We ran r²SCAN+rVV10 on a hexagonal InGaO₃(0001)/hexagonal K₃Sb(0001) stack and found that its work of separation is 1.47 J/m², its shortest distance across is 2.39 Å and its interface dipole is 1.58 eV.
We ran r²SCAN+rVV10 on a fcc Au(111)/cubic MgTe₂(100) stack (remark: this method failed a lab check: work of separation) and found that its work of separation is 0.91 J/m².
When Pm-3m ZrRu(110) on Imm2 SrSi6N8(100) is calculated with r²SCAN+rVV10 (remark: this method failed a lab check: work of separation), the work of separation is 3.07 J/m².
We ran r²SCAN+rVV10 on an α-Ta(100)/tetragonal ZnP₂(001) stack (remark: this method failed a lab check: work of separation) and found that its work of separation is 3.21 J/m².
We ran r²SCAN+rVV10 on an orthorhombic K₂S₃(010)/cubic MgS(100) stack and found that its work of separation is 0.52 J/m², its shortest distance across is 2.75 Å and its interface dipole is -2.06 eV.
When P63/mmc Ti2AlN(0001) on P3121 GeO2(10-11) is calculated with r²SCAN+rVV10 (remark: this method failed a lab check: work of separation), the work of separation is 3.37 J/m².
When an α-ZnAl₂S₄(100)/tetragonal RuIn₃(001) stack is calculated with r²SCAN+rVV10, the work of separation is 1.54 J/m², the shortest distance across is 2.44 Å and the interface dipole is 1.59 eV.
When a cubic AcH₂(111)/hexagonal CdSe(10-10) stack is calculated with r²SCAN+rVV10 (remark: this method failed a lab check: work of separation), the work of separation is 1.31 J/m².
When a rhombohedral SrCN₂(01-12)/tetragonal PbTiO₃(100) stack is calculated with r²SCAN+rVV10, the work of separation is 1.42 J/m², the shortest distance across is 2.11 Å and the interface dipole is -0.87 eV.
When a monoclinic Ba₂ZnO₃(001)/tetragonal BaTiO₃(100) stack is calculated with r²SCAN+rVV10, the work of separation is 2.44 J/m², the shortest distance across is 1.82 Å and the interface dipole is -2.80 eV.
We ran r²SCAN+rVV10 on a rhombohedral Ni₃C(01-12)/rhombohedral Ga₂O₃(10-11) stack (remark: this method failed a lab check: work of separation) and found that its work of separation is 2.25 J/m².
When a cubic Xe(100)/tetragonal AgLaOS(102) stack is calculated with r²SCAN+rVV10, the work of separation is 0.20 J/m², the shortest distance across is 3.48 Å and the interface dipole is -0.34 eV.